Calculated properties

Within GGA-PBEsol, orthorhombic Si2CGe in Pmc2_1, orthorhombic is found to have a density of states within about 0.2 eV of the Fermi energy of 0.091 states/eV per atom.

monoclinic Sr2ZnN2O8 in C2/m, monoclinic was studied in GGA-PBEsol, where its mean atomic volume equals 12.9 Å3/atom.

V6IrCo in I4/mmm was studied in GGA-PBEsol, where its E_form equals -0.25 eV per atom.

InSb3S2Te4 in Pm (+1% biaxial strain in the (001) plane) was studied in HSE06+D3, where its computed band gap equals 0.63 eV.

cubic MnRhCoAl in F-43m, cubic was studied in r²SCAN, where its a-axis lattice constant equals 5.865 angstrom, its density equals 8.027 g/cm^3 and its average nearest-neighbour interatomic distance equals 2.539 angstrom.

SnGe3C6 in Imm2 was studied in r²SCAN, where its density equals 5.901 g/cm^3, its average nearest-neighbour interatomic distance equals 1.845 angstrom, its a-axis lattice constant equals 2.796 angstrom, its b-axis length equals 2.831 angstrom, its c-axis length equals 29.06 angstrom and its mean bond length between the C site and its 4 nearest neighbours equals 1.746 angstrom.

orthorhombic KTlCdZrS4 in I222, orthorhombic was studied in TASK, where its conduction-band effective mass equals 1.03 m_0.

Within r²SCAN, monoclinic MgCdZn2Se2S2 in Cm, monoclinic is found to have a conduction-band effective mass of 0.17 m_0.

Within PET-MAD-S 1.6 (machine-learned potential), monoclinic K2SrZn2S4 in C2/m, monoclinic is found to have an isotropic shear modulus μ (Hill approximation) of 14.36 GPa, a Young's modulus (Voigt–Reuss–Hill average) of 35.83 GPa, a Poisson's ratio νH in the Hill approximation of 0.247, a longitudinal wave speed cL in a polycrystal of 3.755 km s⁻¹, a speed of sound (shear waves, polycrystal) of 2.176 km s⁻¹ and an elastic Debye temperature θD of 243.2 K.

Within r²SCAN, tetragonal V4TaC5 in I4/m, tetragonal is found to have a density of states within about 0.2 eV of the Fermi energy of 0.537 states/eV per atom.

monoclinic ethanenitrile in P2_1/c, monoclinic (at 3 gigapascals) was studied in r2SCAN+D3(BJ)-ATM, where its computed band gap equals 6.58 eV.

Within r²SCAN, cubic NbRuFeIn in F-43m, cubic (-1.5% (001) biaxial strain) is found to have a density of 10.18 g/cm^3, an average nearest-neighbour interatomic distance of 2.684 angstrom, a minimum distance from In to its nearest neighbors of 2.684 angstrom, a longest In bond length in the first coordination shell of 2.684 angstrom and a relative change in the (001) interplanar spacing of 1.386 %.

Within TM, orthorhombic Ga2AsSb in Amm2, orthorhombic (remark: doubtful: it includes the strain energy of another functional's geometry) is found to have an energy difference ΔE with respect to the I-42d ordered configuration of 14.12 meV per atom.

Within r²SCAN, Zr7C3N4 in R-3m is found to have a mean atomic volume of 12.5 Å3/atom.

monoclinic Hg3Zn2S5 in Cm, monoclinic (at the lattice parameters of Hg3Zn2Se5) was studied in r²SCAN, where its computed band gap equals 0.34 eV.

SnTiBr6 in Fm-3m was studied in SevenNet-0 (machine-learned potential) (remark: without LO-TO splitting), where its highest Γ-point phonon frequency equals 197 cm-1.

monoclinic BaS6 in C2/c, monoclinic was studied in SOGGA, where its E_form equals -0.57 eV per atom.

Within r²SCAN, orthorhombic RbAu2PSe4 in I222, orthorhombic is found to have a mean atomic volume of 29.7 Å3/atom.

Within HSEsol, rhombohedral Na2ScInCl6 in R3, rhombohedral is found to have a computed smallest direct gap of 3.644 eV.

Within SevenNet-l3i5 (machine-learned potential), rhombohedral B5PAs4 in R3m, rhombohedral is found to have a lowest zone-center optical phonon frequency (negative if imaginary) of 74.97 cm-1.

Within r²SCAN, monoclinic In2Te in Cm, monoclinic (remark: doubtful: it includes the strain energy of another functional's geometry) is found to have an E_form of -0.20 eV per atom. When In2Te (phase not stated) is measured, the formation enthalpy is -19 kcal/mol (298 K).

HfGaIr2 in Fm-3m was studied in OFR2, where its mean atomic volume equals 15.5 Å3/atom.

Within EAM (force field), orthorhombic FeNi5 in Cmmm, orthorhombic is found to have an isotropic shear modulus μ (Hill approximation) of 75.20 GPa, a Young's modulus (Voigt–Reuss–Hill average) of 196.1 GPa, a Poisson's ratio νH in the Hill approximation of 0.304, a longitudinal wave speed cL in a polycrystal of 5.516 km s⁻¹, a speed of sound (shear waves, polycrystal) of 2.928 km s⁻¹ and an elastic Debye temperature θD of 437.8 K.

Within LAK, Sc4LiAg3 in P4/mmm is found to have a density of states within about 0.2 eV of the Fermi energy of 0.762 states/eV per atom.

orthorhombic SrCaHf2O6 in Pmn2_1, orthorhombic was studied in SevenNet-0 (machine-learned potential), where its compression modulus equals 157 GPa.

tetragonal Li8Si in I4/mmm, tetragonal was studied in GGA-PBEsol, where its density of states within about 0.2 eV of the Fermi energy equals 0.319 states/eV per atom.

Within HSE, tetragonal PuGa in I4/mmm, tetragonal is found to have a net magnetization of 2.72 Bohr magnetons per atom.

Within BEEF-vdW, SrCaNb2O6 in Pmn21 (+2.25% uniaxial strain along [010]) is found to have a density of states within about 0.4 eV of the Fermi energy of 0.319 states/eV per atom.

Within PET-OMat-S (machine-learned potential), TaNbW4Mo2 in P-4m2 is found to have an isotropic shear modulus μ (Hill approximation) of 105.2 GPa, a Young's modulus (Voigt–Reuss–Hill average) of 277.8 GPa, an elastic tensor component C11 of 393.5 GPa, an elastic tensor component C12 of 205.2 GPa, an elastic tensor component C13 of 175.6 GPa and an elastic tensor component C33 of 424.6 GPa.

Within r²SCAN, trigonal Ti4Ga2GeC in P-3m1, trigonal is found to have a mean atomic volume of 15.1 Å3/atom.

cubic Ba2GaTaO6 in Fm-3m, cubic was studied in r²SCAN (remark: doubtful), where its conduction-band effective mass equals 1.24 m_0.

Within MACE-MPA-0 (machine-learned potential), tetragonal K3Tl2Br5 in I4/mmm, tetragonal is found to have an elastic tensor component C44 of 2.88 GPa, a Poisson's ratio νH in the Hill approximation of 0.331, a longitudinal wave speed cL in a polycrystal of 2.368 km s⁻¹, a speed of sound (shear waves, polycrystal) of 1.189 km s⁻¹ and an elastic Debye temperature θD of 118.0 K.